Calculated properties

compound  space group  case  functional  energy of formation [eV]
Co9Se8  I4/mmm, tetragonal  neutral selenium-site vacancy (5-fold site), supercell size: 34 atoms, chemical potential limit: Co-rich  PBEsol  4.26